Q: What does LDA give for In4Ca2S5O3 (Cm) (remark: doubtful: it includes the strain energy of another functional's geometry)?
A: The formation energy referenced to the Fd-3m phases of CaIn2O4 and CaIn2S4 is 47.79 meV per atom.